{"compound": "magnesium oxide", "system": "substitutional Li impurity at the Mg site, charge 0, spin 1/2, about C4v symmetry, nucleus: Mg with 6 O at 2.01 to 2.21 Å, 2.21 Å from the atom with the most spin", "method": "PBEsol on HSE06 geometries", "remark": "HSE06, which gave the structure, may spread the hole too far; the isotropic part lacks core polarization", "A_iso(²⁵Mg) [MHz]": 2.24, "anisotropic ²⁵Mg hyperfine coupling constant b (A∥ = a + 2b) [MHz]": -0.36}